Computed values

PBEsol on HSE06 geometries predicts that a S-on-O substitution complexed with a Ti-on-Hf substitution (S(O)–Ti(Hf)) in monoclinic hafnia [P2₁/c] (charge +1, spin 1/2, on the O site with 3 Hf at a mean 2.08 Å, about C1 symmetry, nucleus: O with 2 Hf at 2.06 to 2.09 Å, 1 Ti at 2.19 Å and 1 S at 2.27 Å, 2.27 Å from the atom with the most spin) (remark: this charge is never the stable one) has an isotropic ¹⁷O hyperfine coupling a of -42.1 MHz, an axial ¹⁷O hyperfine coupling b (A∥ = a + 2b) of -44.6 MHz, a quadrupole coupling eQVzz/h of ¹⁷O of -3.51 MHz and a net spin on the atom (in its Voronoi cell) of 0.281 electrons.